Q: What does r2SCAN ΔSCF give for a Ga atom (neighbours O at 1.84, 1.85 and 1.94 Å; H at 1.58 Å; nearest metal Ga at 3.02 Å; 1.58 Å from the defect) at an O vacancy holding one H (charge -1; as H on metal; the missing O was bonded to 2 Ga and 1 Zn; nearest metals Ga at 1.8 Å, Zn at 2.0 Å, Ga at 2.8 Å, Zn at 3.1 Å and Zn at 3.6 Å) in amorphous InGaZnO4 of low density (5.24 g/cm³) (remark: not checked against measurements; a learned potential made the glass; it may ionize in a larger cell; metals trap two of the electrons, and in HSE06 such forms are almost never as stable as charge +1; without the cell's charged background, about 0.2 eV higher per unit of positive charge)?
A: The core-level Ga 2p binding-energy shift (relative to its element's mean in the defect-free film) is 0.25 eV.

Q: What does r2SCAN ΔSCF give for an oxygen divacancy (V$_{O}$–V$_{O}$) in monoclinic Ga$_{2}$O$_{3}$ (charge +2, on the O site with 3 Ga at 1.84 to 1.94 Å, atom: Ga with 2 O at 1.86 Å and 1 Ga at 2.50 Å, 1.4 Å from the defect) (remark: such values missed their lab check, which had only other elements)?
A: The core-level Ga 2p binding-energy shift (relative to the same site in the perfect crystal) is 1.00 eV, the core-level Ga 2p binding-energy shift (relative to the mean over Ga's sites in the perfect crystal) is 1.04 eV, the initial-state part of the Ga 2p shift (relative to the same site in the perfect crystal) is 1.47 eV and the final-state (screening) part of the Ga 2p shift (relative to the same site in the perfect crystal) is -0.47 eV.